DFT (r2SCAN) run on GaAlSb2 (space group C222), neutral Ga-on-Al antisite (site 2 of 2), 24-atom cell, from the pure elements finished: formation energy = 0.07 eV